Relaxed structures from a DFT study of Ta in place of Hf paired with N in place of O at the 180° domain wall on (100) in polar orthorhombic (Pca21) HfO2

They can include metastable forms and reference structures, such as a clean host or a free molecule. Learned potentials proposed many of the starting structures, and made any amorphous part.

The defect with the wall at one place (Hf63NO127Ta), relaxed in r2SCAN+rVV10:
192
Lattice="5.0433 5.0175 0 -5.0433 5.0175 0 -0.0796 -0.0986 41.7542" pbc="T T T"
Hf -4.937 4.93 0.163
Hf 0.106 4.93 0.163
O -2.791 5.775 0.61
O 2.253 5.775 0.61
O -1.236 3.399 1.254
O -1.236 8.417 1.254
O 1.282 3.591 1.362
O 1.282 8.608 1.362
O -0.472 0.781 1.942
O -0.472 5.799 1.942
Hf -2.401 4.878 2.432
Hf 2.642 4.878 2.432
Hf 0.071 2.557 2.772
Hf 0.071 7.574 2.772
O -3.083 6.612 3.242
O 1.96 6.612 3.242
O -1.168 3.928 3.85
O 3.875 3.928 3.85
O -3.695 3.912 3.98
O 1.348 3.912 3.98
O -0.592 1.57 4.525
O -0.592 6.588 4.525
Hf -2.438 2.543 5.035
Hf -2.438 7.561 5.035
Hf 0.085 4.872 5.383
Hf 0.085 9.89 5.383
O -3.117 5.849 5.885
O 1.926 5.849 5.885
O -1.179 3.497 6.442
O -1.179 8.514 6.443
O 1.342 3.502 6.598
O 1.342 8.519 6.598
O -0.603 0.829 7.14
O -0.603 5.846 7.14
Hf -2.44 4.868 7.653
Hf 2.603 4.868 7.653
Hf 0.078 2.538 7.996
Hf 0.078 7.555 7.996
O -3.129 6.573 8.508
O 1.914 6.573 8.508
O -1.184 3.904 9.054
O 3.859 3.904 9.054
O -3.705 3.903 9.214
O 1.339 3.903 9.214
O -0.609 1.553 9.754
O -0.609 6.571 9.754
Hf -2.447 2.529 10.269
Hf -2.447 7.546 10.269
Hf 0.074 4.862 10.611
Hf 0.074 9.88 10.611
O -3.133 5.839 11.126
O 1.91 5.839 11.126
O -1.187 3.489 11.667
O -1.187 8.506 11.669
O 1.333 3.488 11.828
O 1.333 8.506 11.829
O -0.615 0.818 12.371
O -0.614 5.836 12.371
Hf -2.45 4.855 12.884
Hf 2.592 4.855 12.885
Hf 0.07 2.525 13.227
Hf 0.07 7.543 13.226
O -3.138 6.561 13.741
O 1.904 6.56 13.741
O -1.192 3.89 14.282
O 3.851 3.89 14.287
O -3.713 3.89 14.444
O 1.33 3.892 14.442
O -0.614 1.54 14.987
O -0.616 6.563 14.988
Hf -2.456 2.516 15.499
Hf -2.457 7.532 15.499
Hf 0.067 4.856 15.842
Hf 0.067 9.862 15.842
O -3.138 5.819 16.353
O 1.907 5.825 16.357
O -1.194 3.48 16.892
O -1.199 8.492 16.912
O 1.324 3.473 17.044
O 1.325 8.49 17.061
O -0.624 0.803 17.599
O -0.608 5.819 17.614
Hf -2.453 4.837 18.118
Hf 2.585 4.846 18.116
Hf 0.072 2.506 18.43
Hf 0.053 7.548 18.475
O -3.12 6.574 18.929
O 1.907 6.565 18.97
O -1.203 3.822 19.511
O 1.318 3.892 19.632
O 3.841 3.897 19.55
O -3.737 3.915 19.67
O -0.546 1.472 20.228
O -0.615 6.547 20.228
Hf -2.501 2.521 20.721
Hf -2.496 7.524 20.696
Hf 0.077 4.827 21.062
Ta -4.977 4.883 21.171
O -3.055 5.707 21.485
O 1.983 5.761 21.545
O -1.284 3.531 22.122
O -1.262 8.533 22.08
O 1.257 3.349 22.219
O 1.228 8.366 22.206
N -0.277 0.672 22.845
O -0.36 5.729 22.863
Hf -2.493 4.878 23.325
Hf 2.618 4.887 23.308
Hf -0.08 2.565 23.653
Hf -0.098 7.567 23.66
O -2.293 6.731 24.079
O 2.769 6.736 24.088
O -3.808 4.065 24.749
O 1.247 4.091 24.745
O -1.293 3.903 24.844
O 3.763 3.865 24.849
O 0.459 6.691 25.428
O 0.456 1.693 25.455
Hf -2.641 2.597 25.919
Hf 2.39 2.596 25.922
Hf -0.074 4.912 26.255
Hf -0.079 9.937 26.257
O -1.974 5.874 26.725
O 3.069 5.869 26.723
O 1.161 3.536 27.343
O 1.159 8.553 27.334
O -1.355 3.553 27.462
O -1.356 8.574 27.466
O 0.578 0.87 28.018
O 0.581 5.893 28.012
Hf -2.618 4.915 28.52
Hf 2.425 4.915 28.523
Hf -0.099 2.587 28.871
Hf -0.1 7.606 28.867
O -1.942 6.626 29.37
O 3.102 6.627 29.37
O -3.88 3.957 29.928
O 1.163 3.958 29.931
O -1.36 3.952 30.082
O 3.683 3.952 30.083
O 0.58 1.605 30.628
O 0.581 6.622 30.627
Hf -2.624 2.58 31.138
Hf 2.421 2.58 31.139
Hf -0.1 4.912 31.482
Hf 4.943 4.911 31.482
O -1.942 5.887 31.994
O 3.101 5.887 31.993
O 1.158 3.537 32.54
O 1.158 8.554 32.539
O -1.363 3.537 32.696
O -1.363 8.555 32.696
O 0.58 0.867 33.244
O 0.58 5.885 33.244
Hf -2.626 4.904 33.753
Hf 2.418 4.904 33.753
Hf -0.107 2.574 34.097
Hf -0.108 7.591 34.097
O -1.946 6.613 34.609
O 3.097 6.613 34.609
O -3.889 3.94 35.153
O 1.154 3.94 35.154
O -1.368 3.945 35.307
O 3.675 3.945 35.307
O 0.57 1.592 35.865
O 0.57 6.609 35.865
Hf -2.632 2.569 36.366
Hf 2.411 2.569 36.366
Hf -0.109 4.898 36.714
Hf 4.934 4.898 36.714
O -1.955 5.871 37.224
O 3.088 5.871 37.224
O 1.148 3.529 37.771
O 1.148 8.547 37.771
O -1.379 3.513 37.9
O -1.379 8.53 37.9
O 0.536 0.83 38.509
O 0.536 5.847 38.508
Hf -2.618 4.885 38.977
Hf 2.426 4.885 38.977
Hf -0.145 2.564 39.318
Hf -0.145 7.581 39.318
O -2.075 6.66 39.808
O 2.968 6.661 39.808
O -3.829 3.851 40.388
O 1.215 3.851 40.388
O -1.31 4.042 40.496
O 3.733 4.042 40.496
O 0.244 1.666 41.14
O 0.244 6.684 41.14
Hf -2.653 2.512 41.586
Hf 2.391 2.512 41.587

The defect with the wall at one place (Hf63NO127Ta), relaxed in r2SCAN+rVV10:
192
Lattice="5.0433 5.0175 0 -5.0433 5.0175 0 -0.0796 -0.0986 41.7542" pbc="T T T"
Hf -4.944 4.926 0.162
Hf 0.099 4.926 0.162
O -2.792 5.775 0.608
O 2.251 5.775 0.608
O -1.239 3.401 1.253
O -1.239 8.419 1.253
O 1.28 3.591 1.36
O 1.28 8.609 1.36
O -0.471 0.784 1.942
O -0.471 5.801 1.942
Hf -2.402 4.883 2.43
Hf 2.641 4.883 2.43
Hf 0.071 2.561 2.771
Hf 0.071 7.578 2.771
O -3.081 6.618 3.242
O 1.963 6.618 3.242
O -1.166 3.937 3.849
O 3.877 3.937 3.849
O -3.693 3.92 3.979
O 1.35 3.92 3.979
O -0.59 1.58 4.527
O -0.589 6.597 4.526
Hf -2.434 2.555 5.035
Hf -2.434 7.573 5.036
Hf 0.09 4.883 5.383
Hf 0.09 9.901 5.383
O -3.113 5.863 5.886
O 1.931 5.863 5.886
O -1.173 3.511 6.443
O -1.173 8.528 6.443
O 1.349 3.517 6.599
O 1.349 8.534 6.599
O -0.594 0.845 7.141
O -0.594 5.862 7.141
Hf -2.432 4.885 7.654
Hf 2.612 4.885 7.654
Hf 0.087 2.554 7.997
Hf 0.087 7.571 7.997
O -3.118 6.592 8.51
O 1.925 6.592 8.51
O -1.173 3.925 9.055
O 3.87 3.925 9.055
O -3.694 3.923 9.216
O 1.349 3.923 9.216
O -0.597 1.575 9.757
O -0.598 6.593 9.757
Hf -2.433 2.553 10.271
Hf -2.434 7.571 10.271
Hf -4.955 4.886 10.614
Hf 0.088 4.886 10.613
O -3.119 5.865 11.129
O 1.924 5.865 11.13
O -1.172 3.516 11.669
O -1.172 8.533 11.671
O 1.35 3.516 11.832
O 1.35 8.533 11.832
O -0.598 0.847 12.374
O -0.597 5.865 12.374
Hf -2.433 4.885 12.888
Hf 2.609 4.885 12.889
Hf 0.089 2.554 13.231
Hf 0.088 7.572 13.229
O -3.117 6.592 13.747
O 1.923 6.591 13.746
O -1.172 3.923 14.285
O 3.871 3.923 14.291
O -3.694 3.922 14.448
O 1.35 3.924 14.447
O -0.594 1.573 14.991
O -0.596 6.597 14.993
Hf -2.433 2.553 15.504
Hf -2.434 7.569 15.505
Hf -4.954 4.88 15.847
Hf 0.089 4.892 15.848
O -3.117 5.858 16.36
O 1.932 5.861 16.361
O -1.171 3.518 16.897
O -1.175 8.53 16.921
O 1.349 3.514 17.052
O 1.349 8.53 17.066
O -0.598 0.843 17.603
O -0.582 5.861 17.617
Hf -2.43 4.88 18.126
Hf 2.609 4.889 18.123
Hf 0.101 2.546 18.434
Hf 0.085 7.59 18.483
O -3.09 6.617 18.939
O 1.937 6.608 18.972
O -1.174 3.871 19.51
O 1.34 3.928 19.65
O 3.873 3.951 19.564
O -3.712 3.947 19.686
O -0.539 1.511 20.22
O -0.606 6.577 20.224
Hf -2.452 2.564 20.73
Hf -2.448 7.571 20.707
Hf 0.087 4.873 21.071
Ta -4.98 4.939 21.194
O -3.113 5.791 21.508
O 1.928 5.838 21.549
O -1.193 3.528 22.122
O -1.169 8.524 22.087
O 1.345 3.478 22.229
O 1.314 8.505 22.218
N -0.441 0.755 22.848
O -0.515 5.809 22.896
Hf -2.465 4.891 23.336
Hf 2.616 4.908 23.317
Hf 0.118 2.571 23.657
Hf 0.108 7.576 23.666
O -2.801 6.737 24.037
O 2.213 6.746 24.038
O -1.291 3.798 24.792
O 3.762 3.78 24.789
O -3.805 4.124 24.8
O 1.248 4.141 24.804
O 0.266 1.726 25.547
O 0.246 6.73 25.538
Hf -2.681 2.574 25.932
Hf 2.362 2.572 25.929
Hf -0.118 4.885 26.26
Hf 4.921 4.897 26.256
O -2.078 5.811 26.684
O 2.972 5.812 26.676
O 1.142 8.505 27.348
O 1.145 3.486 27.358
O -1.38 3.53 27.46
O -1.38 8.551 27.458
O 0.513 0.809 28.04
O 0.521 5.831 28.036
Hf -2.657 4.88 28.52
Hf 2.388 4.878 28.522
Hf -0.127 2.554 28.867
Hf -0.128 7.572 28.864
O -1.985 6.603 29.351
O 3.058 6.603 29.35
O -3.907 3.927 29.933
O 1.137 3.929 29.936
O -1.387 3.921 30.078
O 3.657 3.921 30.078
O 0.548 1.581 30.629
O 0.546 6.598 30.628
Hf -2.651 2.553 31.134
Hf 2.394 2.553 31.135
Hf -0.125 4.882 31.48
Hf 4.919 4.882 31.479
O -1.969 5.859 31.985
O 3.074 5.859 31.984
O 1.137 3.51 32.54
O 1.137 8.528 32.539
O -1.386 3.512 32.693
O -1.385 8.529 32.693
O 0.555 0.841 33.242
O 0.555 5.859 33.242
Hf -2.646 4.883 33.75
Hf 2.397 4.883 33.75
Hf -0.126 2.552 34.094
Hf -0.126 7.57 34.094
O -1.966 6.593 34.605
O 3.077 6.593 34.605
O -3.907 3.922 35.151
O 1.136 3.922 35.152
O -1.385 3.926 35.304
O 3.658 3.926 35.304
O 0.553 1.576 35.863
O 0.553 6.593 35.863
Hf -2.648 2.554 36.363
Hf 2.395 2.554 36.363
Hf -0.124 4.881 36.711
Hf 4.92 4.881 36.711
O -1.969 5.857 37.221
O 3.074 5.857 37.221
O 1.136 3.517 37.77
O 1.136 8.535 37.769
O -1.391 3.5 37.898
O -1.391 8.518 37.898
O 0.523 0.818 38.506
O 0.523 5.836 38.506
Hf -2.629 4.876 38.975
Hf 2.415 4.876 38.975
Hf -0.155 2.554 39.316
Hf -0.155 7.572 39.316
O -2.087 6.653 39.805
O 2.957 6.653 39.805
O -3.838 3.846 40.387
O 1.206 3.846 40.387
O -1.318 4.036 40.493
O 3.725 4.036 40.494
O 0.234 1.662 41.139
O 0.234 6.679 41.139
Hf -2.657 2.511 41.584
Hf 2.387 2.511 41.584

The defect with the wall at one place (Hf63NO127Ta), relaxed in r2SCAN+rVV10:
192
Lattice="5.0433 5.0175 0 -5.0433 5.0175 0 -0.0796 -0.0986 41.7542" pbc="T T T"
Hf -4.944 4.926 0.163
Hf 0.099 4.926 0.163
O -2.792 5.775 0.61
O 2.251 5.775 0.61
O -1.239 3.401 1.255
O -1.239 8.419 1.255
O 1.28 3.591 1.362
O 1.28 8.609 1.362
O -0.472 0.784 1.943
O -0.472 5.801 1.943
Hf -2.403 4.883 2.432
Hf 2.641 4.883 2.432
Hf 0.071 2.56 2.773
Hf 0.071 7.578 2.773
O -3.081 6.618 3.244
O 1.962 6.618 3.244
O -1.166 3.937 3.85
O 3.877 3.937 3.85
O -3.693 3.919 3.98
O 1.35 3.919 3.98
O -0.59 1.579 4.528
O -0.59 6.597 4.527
Hf -2.434 2.555 5.037
Hf -2.434 7.573 5.037
Hf 0.09 4.883 5.385
Hf 0.09 9.9 5.385
O -3.113 5.862 5.888
O 1.931 5.862 5.887
O -1.173 3.511 6.444
O -1.173 8.528 6.444
O 1.35 3.516 6.6
O 1.35 8.534 6.6
O -0.594 0.845 7.142
O -0.594 5.862 7.142
Hf -2.432 4.885 7.655
Hf 2.612 4.885 7.655
Hf 0.087 2.554 7.998
Hf 0.087 7.571 7.998
O -3.118 6.592 8.511
O 1.925 6.592 8.511
O -1.172 3.925 9.055
O 3.871 3.925 9.056
O -3.694 3.923 9.216
O 1.35 3.923 9.216
O -0.597 1.575 9.757
O -0.597 6.593 9.758
Hf -2.433 2.553 10.272
Hf -2.433 7.571 10.272
Hf -4.955 4.886 10.614
Hf 0.089 4.885 10.614
O -3.12 5.865 11.13
O 1.924 5.865 11.13
O -1.172 3.516 11.669
O -1.172 8.533 11.672
O 1.35 3.516 11.832
O 1.35 8.533 11.833
O -0.598 0.847 12.374
O -0.597 5.865 12.374
Hf -2.433 4.885 12.888
Hf 2.61 4.885 12.889
Hf 0.089 2.554 13.231
Hf 0.088 7.572 13.229
O -3.118 6.592 13.747
O 1.922 6.591 13.747
O -1.171 3.924 14.285
O 3.871 3.924 14.292
O -3.693 3.922 14.448
O 1.351 3.923 14.448
O -0.595 1.573 14.989
O -0.597 6.597 14.991
Hf -2.432 2.553 15.504
Hf -2.434 7.569 15.506
Hf -4.954 4.88 15.846
Hf 0.09 4.893 15.847
O -3.12 5.86 16.36
O 1.93 5.863 16.362
O -1.17 3.518 16.896
O -1.174 8.53 16.921
O 1.351 3.517 17.054
O 1.35 8.531 17.067
O -0.602 0.845 17.596
O -0.586 5.864 17.61
Hf -2.429 4.88 18.125
Hf 2.61 4.89 18.123
Hf 0.098 2.545 18.434
Hf 0.084 7.59 18.481
O -3.097 6.613 18.943
O 1.93 6.602 18.976
O -1.172 3.875 19.509
O 3.874 3.954 19.566
O -3.708 3.943 19.69
O 1.342 3.925 19.66
O -0.554 1.505 20.198
O -0.621 6.569 20.204
Hf -2.453 2.562 20.73
Hf -2.449 7.567 20.709
Hf 0.081 4.877 21.071
Ta -4.99 4.942 21.192
O -3.146 5.814 21.529
O 1.894 5.865 21.573
O -1.183 3.51 22.119
O -1.157 8.503 22.086
O 1.326 8.525 22.247
O 1.356 3.497 22.256
N -0.524 0.791 22.792
O -0.612 5.852 22.84
Hf -2.456 4.876 23.346
Hf 2.623 4.893 23.323
Hf 0.096 2.554 23.678
Hf 0.085 7.559 23.686
O -3.058 6.632 24.151
O 1.954 6.623 24.159
O -1.195 3.909 24.74
O 3.856 3.889 24.737
O -3.714 3.943 24.85
O 1.34 3.95 24.861
O -0.483 1.632 25.525
O -0.486 6.634 25.517
Hf -2.443 2.543 25.942
Hf -2.447 7.561 25.941
Hf -4.936 4.865 26.27
Hf 0.115 4.856 26.271
O -2.821 5.716 26.66
O 2.243 5.718 26.666
O 1.239 3.302 27.413
O -1.284 3.641 27.41
O 1.238 8.32 27.406
O -1.283 8.652 27.407
O 0.242 0.697 28.153
O 0.255 5.717 28.15
Hf -2.683 4.864 28.543
Hf 2.367 4.863 28.545
Hf -0.122 2.542 28.878
Hf -0.12 7.557 28.875
O -2.075 6.639 29.298
O 2.967 6.641 29.302
O -3.9 3.947 29.965
O 1.144 3.948 29.967
O -1.38 3.903 30.076
O 3.664 3.901 30.075
O 0.518 1.603 30.653
O 0.516 6.622 30.655
Hf -2.657 2.556 31.139
Hf 2.387 2.555 31.138
Hf -0.128 4.879 31.482
Hf 4.916 4.879 31.482
O -1.985 5.849 31.968
O 3.058 5.849 31.968
O 1.136 3.506 32.551
O 1.136 8.525 32.551
O -1.387 3.512 32.694
O -1.386 8.53 32.693
O 0.546 0.836 33.247
O 0.546 5.854 33.248
Hf -2.65 4.882 33.751
Hf 2.394 4.881 33.751
Hf -0.127 2.553 34.097
Hf -0.127 7.57 34.097
O -1.972 6.595 34.601
O 3.071 6.595 34.601
O -3.907 3.923 35.156
O 1.136 3.924 35.157
O -1.386 3.926 35.305
O 3.658 3.926 35.305
O 0.55 1.577 35.866
O 0.55 6.595 35.866
Hf -2.649 2.554 36.364
Hf 2.394 2.554 36.365
Hf -0.124 4.881 36.713
Hf 4.919 4.881 36.713
O -1.971 5.856 37.221
O 3.073 5.856 37.221
O 1.136 3.516 37.772
O 1.136 8.533 37.772
O -1.392 3.5 37.899
O -1.392 8.517 37.899
O 0.522 0.818 38.508
O 0.522 5.835 38.508
Hf -2.629 4.876 38.977
Hf 2.414 4.876 38.977
Hf -0.155 2.554 39.318
Hf -0.155 7.572 39.318
O -2.086 6.653 39.807
O 2.957 6.653 39.807
O -3.838 3.845 40.389
O 1.205 3.845 40.389
O -1.319 4.035 40.495
O 3.725 4.035 40.495
O 0.235 1.662 41.141
O 0.235 6.679 41.141
Hf -2.657 2.511 41.586
Hf 2.387 2.511 41.586
